compound & space group & functional & valence-band separation E_v1 − E_v2 [eV] \\
\hline
monoclinic KCrO₃Cl & P2₁/c & r²SCAN & 0.00 \\
Na2SrHfS4 & P2/m & r²SCAN & 0.18 \\
rhombohedral Cs₂NpTa₃O₁₂ & R-3m & r²SCAN & 0.00 \\
FrSbO(OH)4 & P-1 & r²SCAN & 0.00 \\
C3H16N2O8P2 & C2/c & r2SCAN+rVV10 & 0.00 \\
trigonal LiInThCl₆ & P-31c & r2SCAN+rVV10 & 0.38 \\
monoclinic C₁₃H₁₅F₃N₂OS & P2₁ & r2SCAN+rVV10 & 0.00 \\
triclinic C₄H₆N₄O₄ & P-1 & r2SCAN+rVV10 & 0.26 \\